Calculated properties

Within HISS, a (11-20) film of KZnP (about 10 Å thick (on the ordered crystal's own axes)) is found to have a calculated lowest direct band-gap energy E_dir of 2.028 eV. a (1 1 0)-oriented TaZrHf2Si2 surface (space group Fmm2) (6.7 Å film) was studied in DFT-PBEsol, where its surface energy σ equals 2.5 J/m2. Within DFT-PBEsol, the (010) surface of Ga3AlSeTe5 (space group Cm) (6.2 Å film) is found to have a surface energy σ of 0.4 J/m2. Sn2SiGeO8 (space group I-4m2) was studied in G0W0+BSE, where its real part of the complex refractive index at 589 nm with excitonic effects equals 1.945. a (0 0 1)-oriented Pb2STe surface (space group C2/m) (14.3 Å film) was studied in DFT-r2SCAN, where its ionization potential (IP) equals 4.2 eV. Within EAM (force field), Pt4W3Mo (space group Fmm2) is found to have a maximum zone-centre phonon frequency ω_max of the modelled cell of 177.5 cm-1 and a formation energy referenced to the Pmma phases of MoPt and WPt of -2.087 meV atom⁻¹. Within DFT-HSE06, a (1 1 0)-oriented Ga5Zr3 surface (space group Cmcm) (11.0 Å film) is found to have a work function Φ of 4.2 eV. Within DFT-PBEsol, Ti substituting for In in PdIn (space group Pm-3m) (1 in 16) is found to have a substitution energy E_sub of -0.1 eV. Within r2SCAN+D3(BJ)-ATM, a sheet of WMo2ReSe8 (space group Pm) (1 layer) is found to have an E_f of -0.5 eV per atom. Ir3Ru (space group P6_3/mmc) was studied in DFT-PBEsol, where its cell length a equals 5.429 Å and its lattice parameter c equals 4.353 Å. O(N) (site 1 of 3) in Ti7ZrN8 (space group Cmmm) (1 in 16) was studied in DFT-r2SCAN, where its cell length a equals 6.063 Å, its unit cell dimension b equals 8.584 Å, its lattice parameter c equals 6.065 Å, its mean dopant–neighbour distance over the 6 closest atoms equals 2.235 Å and its relative change in volume per atom equals 0.307 %. Within r2SCAN+SOC, a (0 1 0)-oriented tungsten diarsenide surface (space group C2/m) (9.9 Å film) is found to have a work function Φ of 4.9 eV. a (1 0 0)-oriented NaRbS surface (space group P4/nmm) (4.7 Å film) was studied in SCAN, where its ionization potential (IP) equals 2.7 eV. Within r2SCAN+SOC, a (1 1 0)-oriented NbTi surface (space group I4/mmm) (14.7 Å film) is found to have a surface energy σ of 2.0 J/m2. Within DFT-PBEsol, KTlS (space group Pnma) is found to have an E_f of -0.7 eV per atom. Sn substituting for Au in purple plague (AuAl2) (space group Fm-3m) (1 in 16) was studied in DFT-HSE06 (remark: doubtful), where its electronic density of states near the Fermi level (within about 0.4 eV) equals 0.257 states/eV per atom. Within r2SCAN+SOC, the (11-20) surface of MgSc2Au4In (space group R-3m) (4.7 Å film) is found to have a work function Φ of 4.2 eV. Within r2SCAN+SOC, a (1 0 1)-oriented ZnMo2Ti3 surface (space group P4/mmm) (9.0 Å film) (remark: doubtful: it includes the strain energy of another functional's geometry) is found to have a surface energy σ of 2.4 J/m2. Cd(Al) in NbTiAlO6 (space group Cc) (1 in 4) was studied in DFT-r2SCAN, where its net spin magnetisation per cell equals 1 μ_B and its largest atomic spin magnetic moment equals 0.697 μ_B. Within optB86b-vdW, W15FeB8 (space group Imm2) is found to have an electronic density of states near the Fermi level (within about 0.4 eV) of 0.548 states/eV per atom, a spin polarization P close to the Fermi level of -7.73 % and a largest atomic spin magnetic moment of 1.380 μ_B. The (110) surface of TaRhAl2 (space group P4/mmm) (16.5 Å film) was studied in DFT-HSE06, where its work function Φ equals 4.4 eV. A15 Mo3Pt (space group Pm-3n) was studied in AM05+SOC, where its electronic density of states near the Fermi level (within about 0.4 eV) equals 1.023 states/eV per atom. Neutral N(i) in Nb2SC MAX phase (space group P6_3/mmc) (32-atom cell) was studied in DFT-PBEsol, where its electronic density of states near the Fermi level (within about 0.4 eV) equals 0.453 states/eV per atom. Within r2SCAN+D3(BJ)-ATM+SOC, Mg3Sr4 (space group I4/mmm) (remark: doubtful: it includes the strain energy of another functional's geometry) is found to have an E_f of 0.0 eV per atom.